Calculated properties

CoBrCl (P2221) by r2SCAN+rVV10 -> E_exfol 12.6 meV/Å^2
GdOI (Pmmn) by r2SCAN+rVV10 -> E_exfol 13.5 meV/Å^2
iron oxychloride (#59) by r2SCAN+U+rVV10 -> E_exfol 14.5 meV/Å^2, exfoliation energy E_exf (dispersion term omitted) 2.4 meV/Å^2
PtS2 (P21/c) by r2SCAN+D4 -> E_exfol 23.8 meV/Å^2
AsBiMgTe4 (#12) by r2SCAN+rVV10 -> E_exfol 38.5 meV/Å^2, exfoliation energy E_exf (dispersion term omitted) 22.3 meV/Å^2
La2SbI2 (P-3m1) by vdW-DF-cx -> E_exfol 13.5 meV/Å^2
hexagonal Ge8Sb2Te11 by r2SCAN+rVV10 -> E_exfol 20.2 meV/Å^2, exfoliation energy E_exf (dispersion term omitted) 6.5 meV/Å^2
tungstenite (tungsten disulfide) (#194) by r2SCAN+D4 -> E_exfol 20.5 meV/Å^2, exfoliation energy E_exf (dispersion term omitted) 3.6 meV/Å^2